Computed values

[r2SCAN+rVV10 with HSE06 band edges] Pm-3m AuZn(100) on R-3c AlF3(01-12) (remark: this method failed a lab check: a barrier's change between two metals on one substrate): Schottky barrier to the conduction band = 3.00 eV, Schottky barrier to the valence band = 7.75 eV
[r2SCAN+rVV10 with HSE06 band edges] cubic RuAl (110) deposited on cubic CsCl (110) (remark: this method failed a lab check: a barrier's change between two metals on one substrate): Schottky barrier to the conduction band = 2.29 eV, Schottky barrier to the valence band = 4.30 eV
[r2SCAN+rVV10 with HSE06 band edges] film of Cu (001) on SnO2-terminated BaSnO3 (001) (cubic perovskite type): Schottky barrier to the conduction band = -0.05 eV
[r2SCAN+rVV10 with HSE06 band edges] trigonal Ti3O (0001) deposited on cubic BN (111)B (remark: this method failed a lab check: a barrier's change between two metals on one substrate): Schottky barrier to the conduction band = 4.62 eV, Schottky barrier to the valence band = 1.18 eV
[r2SCAN with HSE06 band edges] Eu on InGaP2 (001) (remark: this method failed a lab check: a barrier's change between two contacts on one III–V crystal; this method failed a lab check: a barrier's change between two nitrides or other such compounds on Si or Ge): Schottky barrier to the conduction band = 0.28 eV, Schottky barrier to the valence band = 1.45 eV
[HSE] Sn substituting for Si at the TiSi(101)/Si(001) interface, 1.69 × 10¹⁴ atoms per square centimeter (remark: an idealized interface; the same calculation in r2SCAN failed its lab check): Schottky barrier height for electrons, φBn = 0.55 eV, hole barrier height = 0.61 eV
[r2SCAN with HSE06 band edges] RhSi on O-terminated diamond (110) (remark: this method failed its lab check): Schottky barrier to the conduction band = 2.90 eV, Schottky barrier to the valence band = 2.40 eV
[r2SCAN with HSE06 band edges] CoSi on Si (001), with segregated Ag (remark: this method failed its lab check): Schottky barrier to the conduction band = 0.57 eV, Schottky barrier to the valence band = 0.55 eV
[r2SCAN+rVV10 with HSE06 band edges] single-layer GeSe supported on Pt (110) (remark: the sheet didn't stay whole; this method failed a lab check: a barrier's change between two contacts, against spectra): Schottky barrier to the conduction band = 0.893 eV, Schottky barrier to the valence band = 0.977 eV
[r2SCAN with HSE06 band edges] HfRh3 on InAs (001) (remark: this method failed its lab check): Schottky barrier to the conduction band = -0.22 eV, Schottky barrier to the valence band = 0.46 eV
[r2SCAN+rVV10 with HSE06 band edges] hexagonal Nb3Se4 (10-10) deposited on orthorhombic Sr3SiO (100) (remark: this method failed a lab check: a barrier's change between two metals on one substrate): Schottky barrier to the conduction band = 0.75 eV, Schottky barrier to the valence band = -0.06 eV
[r2SCAN with HSE06 band edges] CoAs on 3C-SiC (001) (remark: this method failed its lab check): Schottky barrier to the conduction band = 0.81 eV, Schottky barrier to the valence band = 1.41 eV
[r2SCAN with HSE06 band edges] Gd3Si5 on Si (110), with segregated Sc (remark: this method failed its lab check; 4f levels left out): Schottky barrier to the conduction band = 0.36 eV, Schottky barrier to the valence band = 0.76 eV
[r2SCAN+rVV10 with HSE06 band edges] cubic ScAl3 (110) deposited on tetragonal ScVO4 (101) (remark: this method failed a lab check: a barrier's change between two metals on one substrate): Schottky barrier to the conduction band = 0.22 eV, Schottky barrier to the valence band = 3.92 eV
[r2SCAN with HSE06 band edges] Ta2B on InP (110) (remark: this method failed its lab check): Schottky barrier to the conduction band = 0.25 eV, Schottky barrier to the valence band = 1.09 eV
[r2SCAN+rVV10 with HSE06 band edges] single-layer SnS supported on Sb (01-12) (remark: this method failed a lab check: a barrier's change between two contacts, against spectra): Schottky barrier to the conduction band = 1.026 eV, Schottky barrier to the valence band = 1.111 eV
[r2SCAN with HSE06 band edges] TaS2 on diamond(111) (remark: this method failed its lab check): Schottky barrier to the conduction band = 4.15 eV, Schottky barrier to the valence band = 1.14 eV
[r2SCAN with HSE06 band edges] ZrTe3 on Si (001) (remark: this method failed its lab check): Schottky barrier to the conduction band = 0.26 eV, Schottky barrier to the valence band = 0.85 eV
[r2SCAN+rVV10 with HSE06 band edges] P63/mmc Tc(10-10) on Pna21 CdP2(100) (remark: this method failed a lab check: a barrier's change between two metals on one substrate): Schottky barrier to the conduction band = 0.81 eV, Schottky barrier to the valence band = 1.31 eV
[r2SCAN+rVV10 with HSE06 band edges] film of Pt3Sn (111) on SrHfO3 (001) (orthorhombic perovskite type): Schottky barrier to the conduction band = 2.73 eV
[r2SCAN+rVV10 with HSE06 band edges] single-layer GaS supported on Cu (111) (remark: this method failed a lab check: a barrier's change between two contacts, against spectra): Schottky barrier to the conduction band = 0.554 eV, Schottky barrier to the valence band = 2.721 eV
[r2SCAN with HSE06 band edges] Mg2Y on Si (001) (remark: this method failed its lab check): Schottky barrier to the conduction band = 0.17 eV, Schottky barrier to the valence band = 0.95 eV
[r2SCAN with HSE06 band edges] Ca2N on ZnO (0001) (remark: this method failed its lab check): Schottky barrier to the conduction band = -0.38 eV, Schottky barrier to the valence band = 2.88 eV
[r2SCAN+rVV10 with HSE06 band edges] Rh(111) on BaO-ended BaTiO3(001) (cubic perovskite structure): Schottky barrier to the conduction band = 2.33 eV